compound; case; theory; remark; Mo 3d5/2 XPS peak position on a Fermi-referenced binding-energy scale calibrated with one measured line [eV]; Mo 3d5/2 binding energy shift relative to the substrate peak [eV]; Mo 3d5/2 CLS in the initial-state approximation, relative to the substrate peak [eV]; ΔBE_final(Mo 3d5/2) vs. substrate peak [eV]
bare Mo(110) slab; "surface Mo atom (bonded to 10 Mo, and to S of the adsorbate; level with the adsorbate-free surface's top heavy atom; one of 3 alike) beside reacted HexSH (split into C6H13S (on Mo) and H (on Mo)), coverage 0.89 per nm²"; r²SCAN ΔSCF on r²SCAN+rVV10 geometries; "its lab check passed, but had no case like this; other products may be lower"; 227.72; -0.17; -0.07; -0.10